Simulation summary

At the PBE+D3(BJ) level, TiSeS in P-3m1 (-0.8% uniaxial strain along [11-20]) shows an average transverse strain of 0.143 %.
According to PBEsol, Cu2ZnZrS4 in I-42m (-0.75% uniaxial strain along [001]) has an average transverse strain of 0.298 %.
According to PBE, As1 Ga5 N2 P2 in #160 (+1% [0001] uniaxial strain) has an average transverse strain of -0.214 %.
According to r²SCAN, MgCdW2O8 in P2 (+1.2% uniaxial strain along [001]) has an average transverse strain of -0.406 %.
According to PBEsol, magnesium zinc oxide (Mg₂Zn₃O₅) in #119 (+1.5% [001] uniaxial strain) has an average transverse strain of -0.635 %.
According to r²SCAN, barium manganese antimonide (BaMnSb₂) in #139 (-0.75% [110] uniaxial strain) has an average transverse strain of 0.216 %.
According to PBEsol, gallium aluminum nitride (Ga₅Al₃N₈) in #156 (-1% [1-100] uniaxial strain) has an average transverse strain of 0.249 %.
At the PBEsol level, β-Si3N4 in P63/m (+3% uniaxial strain along [0001]) shows an average transverse strain of -0.572 %.
At the PBEsol level, mercury barium copper oxide (HgBa₂CuO₄) in #123 (+1.5% [100] uniaxial strain) (remark: doubtful) shows an average transverse strain of -0.423 %.
According to LDA, magnesium cadmium telluride (MgCdTe₂) in #123 (-0.5% [001] uniaxial strain) has an average transverse strain of 0.129 %.
At the r²SCAN level, Ge5 N8 Si1 in #166 (-1.2% [1-100] uniaxial strain) shows an average transverse strain of 0.229 %.
At the PBEsol level, C6 Ge1 Si5 in #156 (-3% [11-20] uniaxial strain) shows an average transverse strain of 0.451 %.
At the PBEsol level, As2 B3 Ga1 Sb2 in #156 (+0.8% [0001] uniaxial strain) shows an average transverse strain of -0.092 %.
At the PBEsol level, CdZn2O3 in P63mc (+0.8% uniaxial strain along [0001]) shows an average transverse strain of -0.309 %.
At the r²SCAN level, titanium tantalum niobium carbide (TiTaNbC₃) in #107 (+0.5% [110] uniaxial strain) shows an average transverse strain of -0.079 %.
According to LDA, indium scandium zinc oxide (InScZnO₄) in #160 (+1% [11-20] uniaxial strain) has an average transverse strain of -0.378 %.